First-principles data

| Compound | Theory | Remark | Result |
|---|---|---|---|
| Sn substituting for one Pt atom at a depth of 4.6 Å in Pt(111) | r2SCAN+rVV10 on rescaled rev-vdW-DF2 geometries | the same calculation in rev-vdW-DF2 missed its lab check on pure metals | substitution energy referenced to solid α-Sn and solid Pt -1.50 eV |
| Mn in place of one Al atom in the top plane of the Al(111) surface | rev-vdW-DF2 | this method missed its lab check on pure metals | substitution energy relative to an isolated Mn atom and bulk Al -3.88 eV; segregation energy E_seg with respect to the same type of site at a depth of 4.7 Å (negative if this site is favoured) 0.39 eV |